Computed values

Formula	Space group	Theory	BEEF-vdW hydrogen adsorption energy E_ads [eV]
NbSiP(1 0 1) surface	Pnma	BEEF-vdW, on RPBE's structures	-0.63